Crystal, Space group, Case, Functional, Remark, Result
alpha-cristobalite SiO2, P41212, +1% uniaxial strain along [001], PBEsol, -, E(ε) − E(0) -0.023 meV/atom; uniaxial stress σ (positive in tension) 0.422 GPa
WO3, #221, -0.8% [001] uniaxial strain, WC, without LO-TO splitting, ω_max(Γ) 642 cm⁻¹
MgZnO2, #8, -, rigid-ion Morse (force field), -, bulk modulus K 134 GPa
LaBiGa2O6, #123, -, SevenNet-0 (machine-learned potential), -, formation energy from the elements -2.0 eV/atom